Simulation summary

DFT (LDA) predicts that Nb$_2$S$_3$Se (P3m1) has an atomic volume of 19.1 Å³ per atom.